According to HSE12s, a (010)-oriented surface of Sn<sub>2</sub>Pb<sub>5</sub>S<sub>7</sub> in P-1, no. 2 (13.0 Å film) has an electron affinity of 3.30 eV.

At the HSE06 level, bismuth at the tin position in SnTl<sub>2</sub>MgS<sub>4</sub> in I-42m, no. 121 (1 in 4) shows a substitution energy of 1.85 eV.

According to vdW-DF3-opt1, a (11-20)-oriented surface of CrSi2-type TaGe<sub>2</sub> (9.1 Å film) (remark: doubtful: it includes the strain energy of another functional's geometry) has a surface energy of 1.69 J/m².

According to r2SCAN, Ti substituting for Cr (8-fold site) in Cr5BSi3 in P63/mcm (1 in 20) (remark: doubtful) has a substitution energy of -0.31 eV.